Calculated properties

When HgCd4S2Se3 (space group P1, #1) is calculated with r²SCANh, the calculated largest spacing between adjacent energy levels near the Fermi level is 1.343 eV and the calculated occupied-unoccupied gap is 1.343 eV.
When the (110) surface of BaSr2Zn (space group P4mm) (8.5 Å film) is calculated with vdW-DF-cx (remark: doubtful), the DOS within ~0.2 eV of E_F is 0.976 states/eV per atom.
When the Ga4Nb2Ti(101) surface (space group I4/mmm, #139) (12.6 Å slab) is calculated with r2SCAN meta-GGA, the calculated electronic band gap is 0.00 eV.
We ran DFT (PBEsol) on AlW (space group Fd-3m, #227) and found that its average volume per atom is 15.0 Å^3/atom.
We ran r2SCAN meta-GGA on neutral antisite aluminum on the platinum sublattice (AlPt) in AlPtTa (space group F-43m, #216) (24-atom simulation cell) and found that its mean radial displacement of the defect's first coordination shell (positive outward) is 0.028 Å and its maximum displacement of a host atom from its unrelaxed position is 0.051 Å.
We ran DFT (PBEsol) on Mo substituting for Nb in CaNb2Ru3 (space group P4/mmm) (1 in 8) and found that its DOS within ~0.4 eV of E_F is 0.834 states/eV per atom.
We ran DFT (PBEsol) on a thin film exposing the (110) face of CuSc2S (thickness ≈ 10 Å, indices referred to the ordered cell, Y substituted for the outermost Sc) and found that its DOS within ~0.2 eV of E_F is 0.779 states/eV per atom.
We ran r2SCAN meta-GGA on barium gallate (space group Fd-3m, #227) and found that its m_e* is 0.30 m_0.
We ran r²SCAN+D3(BJ)-ATM+SOC on substitutional lutetium on the iridium site (LuIr) in IrNb3 (space group Pm-3n, #223) (12.5% Lu substitution) and found that its DOS within ~0.4 eV of E_F is 0.749 states/eV per atom.
When substitutional lithium on the tin site (LiSn) in cubic barium metastannate (space group Pm-3m, #221) (site fraction 1/8) is calculated with DFT (PBEsol), the substitution energy is 5.17 eV.
We ran r²SCAN+SOC on the AlAg2(010) surface (space group P2_1/m, #11) (10.4 Å slab) (remark: doubtful) and found that its DOS within ~0.2 eV of E_F is 0.262 states/eV per atom.
When a neutral chlorine interstitial (Cl_i) in PdRb2F2Cl2 (space group Pmm2, #25) (28-atom supercell, referenced to the pure elements) is calculated with DFT (PBEsol), the formation enthalpy is 0.59 eV.
We ran r2SCAN meta-GGA on neutral antisite bismuth on the tellurium sublattice (BiTe) (next to 1 Bi, 1 Ge and 2 Sb) in GeBiSbTe4 (space group P2, #3) (28-atom supercell, referenced to the pure elements) and found that its formation enthalpy is 0.65 eV.
We ran r2SCAN meta-GGA on the protactinium(IV) chloride(001) surface (space group I4_1/amd, #141) (13.1 Å slab) and found that its largest atomic spin magnetic moment is 1.071 μ_B.
We ran DFT (PBEsol) on a neutral silicon monovacancy (VSi) (next to 1 Mo, 5 Si and 4 W) in MoWTaSi6 (space group I4mm, #107) (36-atom supercell, referenced to the pure elements) (remark: doubtful) and found that its formation enthalpy is 3.15 eV.
When the TlAgO2(11-20) surface (space group R-3m, #166) (6.9 Å slab) is calculated with DFT-LDA, the vacuum work function is 5.68 eV.
When the ScSbTe(100) surface (space group I4/mmm, #139) (6.2 Å slab) is calculated with DFT (PBEsol), the vacuum work function is 4.64 eV.
We ran r2SCAN meta-GGA on VNbO5 (space group P2_1/m, #11) and found that its m_e* is 2.10 m_0.
We ran MACE-MPA-0 (machine-learned potential) on a neutral zirconium monovacancy (VZr) in Rh2MnZr (space group Fm-3m, #225) (32-atom supercell, referenced to the pure elements) and found that its formation enthalpy is 3.58 eV.
We ran DFT (PBEsol) on the Ta3Ge2(100) surface (space group P4/mbm, #127) (3.4 Å slab) and found that its DOS within ~0.2 eV of E_F is 1.033 states/eV per atom.
We ran HSE06 hybrid DFT on a neutral Cr vacancy in ZnCr2Te4 (space group Fd-3m) (28-atom cell, from the pure elements) (remark: doubtful: it includes the strain energy of another functional's geometry) and found that its formation enthalpy is 3.43 eV.
When a neutral Zr vacancy (next to 2 Ge and 2 P) in Zr4GeP2 (space group P21/m) (28-atom cell, from the pure elements) is calculated with r2SCAN meta-GGA, the formation enthalpy is 3.23 eV.
We ran HSE06 hybrid DFT on TaHfB4 (space group P6/mmm, #191) and found that its DOS within ~0.2 eV of E_F is 0.182 states/eV per atom.
We ran SevenNet-l3i5 (machine-learned potential) on NiRuSrO6 (space group P312, #149) and found that its bulk modulus B_0 is 97 GPa.